DFT results

When the (010) face of La5YSb6 (space group C2/m) (13.6 Å thick layer) is calculated with r²SCAN, the mean distance to the nearest neighbour is 3.166 Å, the distance between the film's outermost nuclei is 11.47 Å and the shortest distance between two atoms is 3.121 Å.
We ran r²SCAN on the (100) surface of Zr3FeCu (space group C2/m) (15.7 Å film) and found that its mean distance to the nearest neighbour is 2.524 Å, its distance between the film's outermost nuclei is 14.61 Å and its shortest distance between two atoms is 2.286 Å.
When the (11-20) face of Ir2CoPt (space group R3m) (4.0 Å thick layer) is calculated with GGA-PBEsol, the mean distance to the nearest neighbour is 2.490 Å, the distance between the film's outermost nuclei is 2.654 Å and the shortest distance between two atoms is 2.283 Å.
When the (10-10) face of Nb5Mo4 (space group P-3m1) (7.8 Å thick layer) is calculated with r²SCAN, the mean distance to the nearest neighbour is 2.644 Å, the distance between the film's outermost nuclei is 6.388 Å and the shortest distance between two atoms is 2.563 Å.
When the (100) face of TaNb2Ru5 (space group Pbam) (5.4 Å thick layer) is calculated with r²SCAN, the mean distance to the nearest neighbour is 2.528 Å, the distance between the film's outermost nuclei is 4.267 Å and the shortest distance between two atoms is 2.433 Å.
We ran HSE on the (110) surface of SrSbS2I (space group P21/m) (12.6 Å film) and found that its mean distance to the nearest neighbour is 2.699 Å, its distance between the film's outermost nuclei is 11.47 Å and its shortest distance between two atoms is 2.372 Å.
We ran r²SCAN on the (001) face of VMo2 (space group I4/mmm) (13.8 Å thick layer) and found that its mean distance to the nearest neighbour is 2.627 Å, its distance between the film's outermost nuclei is 12.01 Å and its shortest distance between two atoms is 2.569 Å.
When the (100) face of La2Ni2Ga (space group Cmmm) (3.9 Å thick layer) is calculated with r²SCAN, the mean distance to the nearest neighbour is 2.416 Å, the distance between the film's outermost nuclei is 2.914 Å and the shortest distance between two atoms is 2.325 Å.
We ran HSE on the (10-11) surface of RaAs2O6 (space group P-31m) (13.9 Å film) and found that its mean distance to the nearest neighbour is 1.898 Å, its distance between the film's outermost nuclei is 12.57 Å and its shortest distance between two atoms is 1.672 Å.
We ran HSE on the (010) face of Ba2ThAg2Se5 (space group C2/m) (8.7 Å thick layer) and found that its mean distance to the nearest neighbour is 2.748 Å, its distance between the film's outermost nuclei is 8.027 Å and its shortest distance between two atoms is 2.536 Å.
When the (110) face of Mn2PtPd (space group Pmmm) (6.6 Å thick layer) is calculated with GGA-PBEsol (remark: not the ground state), the mean distance to the nearest neighbour is 2.615 Å, the distance between the film's outermost nuclei is 4.511 Å and the shortest distance between two atoms is 2.558 Å.
When the (10-10) face of RhIn2 (space group P-62m) (12.8 Å thick layer) is calculated with r²SCAN, the mean distance to the nearest neighbour is 2.714 Å, the distance between the film's outermost nuclei is 11.26 Å and the shortest distance between two atoms is 2.651 Å.
When the (110) face of Fr2Te3 (space group Cmc2_1) (6.9 Å thick layer) is calculated with HSE, the mean distance to the nearest neighbour is 3.185 Å, the distance between the film's outermost nuclei is 5.876 Å and the shortest distance between two atoms is 2.751 Å.
We ran r²SCAN on the (101) face of Sc2NiAl4Si2 (space group I4/mmm) (7.8 Å thick layer) and found that its mean distance to the nearest neighbour is 2.517 Å, its distance between the film's outermost nuclei is 7.095 Å and its shortest distance between two atoms is 2.380 Å.
When the (100) surface of AuSnSb2 (space group Cmmm) (5.9 Å film) is calculated with r²SCAN, the mean distance to the nearest neighbour is 2.766 Å, the distance between the film's outermost nuclei is 2.825 Å and the shortest distance between two atoms is 2.736 Å.
We ran r²SCAN on the (110) surface of Pd4Cu (space group I4/mmm) (3.9 Å film) and found that its mean distance to the nearest neighbour is 2.611 Å, its distance between the film's outermost nuclei is 1.942 Å and its shortest distance between two atoms is 2.548 Å.
We ran r²SCAN on the (100) surface of SrMg2PtSi (space group I4mm) (4.4 Å film) and found that its mean distance to the nearest neighbour is 2.574 Å, its distance between the film's outermost nuclei is 3.324 Å and its shortest distance between two atoms is 2.299 Å.
When the (100) surface of Zr2Ni2Ag (space group P4/mbm) (10.5 Å film) is calculated with r²SCAN, the mean distance to the nearest neighbour is 2.576 Å, the distance between the film's outermost nuclei is 9.126 Å and the shortest distance between two atoms is 2.481 Å.
When the (0001) face of YF3 (space group P-3c1) (10.4 Å thick layer) is calculated with HSE, the mean distance to the nearest neighbour is 2.280 Å, the distance between the film's outermost nuclei is 9.192 Å and the shortest distance between two atoms is 2.224 Å.
We ran r²SCAN on the (11-20) face of Sc2In2S (space group R-3m) (8.7 Å thick layer) and found that its mean distance to the nearest neighbour is 2.638 Å, its distance between the film's outermost nuclei is 7.482 Å and its shortest distance between two atoms is 2.491 Å.
We ran r²SCAN on the (11-20) surface of MgPt2Zn2Ga2 (space group R-3m) (6.5 Å film) and found that its mean distance to the nearest neighbour is 2.551 Å, its distance between the film's outermost nuclei is 5.051 Å and its shortest distance between two atoms is 2.443 Å.
We ran r²SCAN on the (110) face of HfTiTaPd (space group P4mm) (11.4 Å thick layer) and found that its mean distance to the nearest neighbour is 2.722 Å, its distance between the film's outermost nuclei is 9.318 Å and its shortest distance between two atoms is 2.619 Å.
When an isolated sheet of Zr2Sn2S7Se (space group Pm) (1 monolayer) is calculated with HSE06+D3, the mean distance to the nearest neighbour is 2.548 Å, the height between the outermost atoms is 3.052 Å, the lattice constant a is 6.441 Å and the lattice constant b is 7.323 Å.
When a film with its surfaces parallel to the (010) planes of ordered InP0.4Sb0.6 (thickness: approx. 9 Å, indexing: ordered cell, substitution: Al for outermost In) is calculated with GGA-PBEsol, the mean distance to the nearest neighbour is 2.704 Å, the height between the outermost atoms is 5.915 Å and the distance from a replaced site to the nearest atom of the rest of the film is 2.475 Å.